First-principles data

| crystal | case | functional | remark | result |
|---|---|---|---|---|
| gaseous SnMe(SiH3) | name: methyl(silyl)tin | CCSD(T)//ωB97X-D3(BJ) | not checked against measurements | vertical ionization energy 8.07 eV; adiabatic IE with rearrangement upon ionization 7.15 eV; vertical EA 1.26 eV; adiabatic electron affinity EA_ad 1.38 eV; E(neutral) − E(anion) at the anion's equilibrium geometry 1.44 eV |
| Mo(110) with half a monolayer of O adsorbed at three-fold hollows in a (2×1) pattern | Cl atom (bonded to 3 Mo of the surface) of reacted SiMe3Cl (split into C3H9Si (on O) and Cl (on Mo)), coverage 0.89 per nm² | PBEsol ΔSCF on r2SCAN+rVV10 geometries | its lab check passed, but had no case like this; other products may be lower | Cl 2p3/2 core-level binding energy (CLBE, Fermi-level reference, aligned to one measured peak) 199.05 eV |
| zinc blende GaN with Mg on 25% of the cation sites and Ti on 25% of the cation sites | stress-free, one quasi-random Ga24Mg12Ti12N48 cell | HSE06 on r2SCAN+rVV10 geometries | not checked against measurements | ΔE_VBM with respect to the wurtzite phase (aligned at anion sites) 0.02 eV; ΔCBM vs. wurtzite, anion alignment -0.27 eV |
| CH3C(CH)CHC(CH2)CH3 + O → CH3C(CH)CHC(CH)CH3 + OH reaction with all species adsorbed on Ru(10-15) | - | rev-vdW-DF2 | this method missed its lab check | activation barrier from reactants adsorbed at infinite separation 1.48 eV |